First-principles data

r²SCAN gives the (100) surface of Al2SbAs (P-4m2) a surface energy of 0.70 J/m^2.
PBEsol gives orthorhombic Hf3BN2 (No. 63) a density of 13.44 g/cm³, an energy relative to the most stable decomposition products of 32 meV/atom and a DOS at the Fermi level of 0.28 per eV per atom.
r2SCAN+rVV10 gives cubic Ca3PdN (No. 221) a volume of 21.5 Å³ per atom.
r²SCAN predicts that monoclinic Ta2NiAs (No. 11) has a magnetization M of 0.00 μB/atom.
r²SCAN predicts that a (111) slab of triclinic Ag2C3S3 (No. 2) has a work function Φ of 5.10 eV.
LDA gives a (221) slab of cubic ZrZn (No. 221) a surface energy of 2.11 J/m^2.
r²SCAN gives CaLaNi2Ge2 (P-3m1) a density of 5.96 g/cm³, an energy relative to the most stable decomposition products of 50 meV/atom, an energy of cohesion of 4.47 eV atom⁻¹ and a DOS at the Fermi level of 0.88 per eV per atom.
r²SCAN gives trigonal CuZn3 (No. 156) a formation enthalpy of -0.06 eV atom⁻¹. As measured, CuZn3 (phase not stated) has a formation enthalpy of -30.1 kJ/mol (298 K).
r2SCAN+rVV10 gives the (3-12) surface of NbBrCl4 (P-1) a surface energy of 0.14 J/m^2.
vdW-DF3-opt2 predicts that BiInSe3 (R3m) has a volume of 27.0 Å³ per atom.
r²SCAN gives tetragonal Ta2Tc (No. 139) a magnetization M of 0.00 μB/atom.
r²SCAN predicts that a (001) slab of monoclinic SnMoO2 (No. 12) (remark: on the O side of (001), next to Mo and O) has a DFT-r2SCAN reaction barrier for H2 dissociation starting from the free molecule and clean surface of 0.963 eV, an E_FS(H2 dissociation, adjacent fragments, r²SCAN) of 0.36 eV and a r2SCAN transition-state energy for H2 dissociation of 0.96 eV.
r2SCAN+rVV10 predicts that rhombohedral NaSc3Se4 (No. 166) has a magnetization M of 0.00 μB/atom.
r²SCAN predicts that a (10-11) slab of hexagonal Ca2Mg12Pt7 (No. 174) has a surface energy of 1.09 J/m^2.
r2SCAN+rVV10 predicts that a (100) slab of cubic Si3As4 (No. 215) has an ionization energy of 5.16 eV.
r²SCAN gives W11Al4 (P42/mnm) a density of 15.33 g/cm³, an energy relative to the most stable decomposition products of 55 meV/atom, an energy of cohesion of 6.83 eV atom⁻¹ and a DOS at the Fermi level of 0.52 per eV per atom.
r²SCAN gives LaRh2Sn4 (Pnma) a volume of 21.8 Å³ per atom.
r²SCAN gives Ni5Si2 (Cccm) a magnetization M of 0.00 μB/atom.
HSEsol predicts that cubic Pb15MgTe16 (No. 229) has a density of 8.15 g/cm³ and an energy relative to the most stable decomposition products of 10 meV/atom.
r²SCAN gives a neutral Mg vacancy in tetragonal copper magnesium tin sulfide (No. 121) (Mg-rich limit) a formation enthalpy of 3.70 eV.
HSE06+D3 predicts that tetragonal CuCd2GaTe4 (No. 121) has a volume of 29.7 Å³ per atom.
r2SCAN+rVV10 predicts that the (201) surface of Bi23AuTe24Se24 (Cm) has a surface energy of 0.36 J/m^2.
r2SCAN+rVV10 gives orthorhombic BiSc6S4 (No. 63) an elongation of the equilibrium crystal shape of 1.25, a flatness of the equilibrium crystal shape of 1.065, an area fraction of the dominant facet family in the Wulff shape of 56 %, a weighted surface energy of the Wulff shape of 1.00 J/m^2, a formation energy of a 5 nm nanoparticle of -1.577 eV atom⁻¹ and a sphericity of the equilibrium crystal shape of 0.88.
r²SCAN predicts that a (111) slab of orthorhombic Mg2IrGa3 (No. 63) has a surface energy of 0.85 J/m^2.
r²SCAN predicts that GdOF (R-3m) has a magnetization M of 0.00 μB/atom.
r²SCAN predicts that a (101) slab of monoclinic Sc5TeSe5 (No. 12) has a surface energy of 0.46 J/m^2.
r2SCAN+rVV10 predicts that tetragonal BiCu2O4 (No. 88) has a magnetization M of 0.00 μB/atom.
r²SCAN predicts that a (321) slab of tetragonal AgAl2 (No. 140) has a surface energy of 0.75 J/m^2.
r2SCAN, against HSE06's band edges gives interstitial C in YScO3 (Ibca) a donor ionization energy of 1.95 eV and a distance of the deepest charge transition level from the closer band edge of 2.79 eV.
r2SCANh gives monoclinic Zn16GeSi15As16P16 (No. 5) a calculated E_g of 1.88 eV.
r2SCAN+U, without spin-orbit coupling, averaged at 300 K, over all directions gives triclinic BiCo8O4(PO4)3F4 (No. 1) an avg. m_h* of 14.28 m_e.
r2SCAN+rVV10 predicts that hexagonal ZrIrIn (No. 189) has a weighted surface energy of the Wulff shape of 1.91 J/m^2, an area fraction of the dominant facet family in the Wulff shape of 52 %, a flatness of the equilibrium crystal shape of 1.206, an elongation of the equilibrium crystal shape of 1, a sphericity of the equilibrium crystal shape of 0.96 and a formation energy of a 5 nm nanoparticle of -0.448 eV atom⁻¹.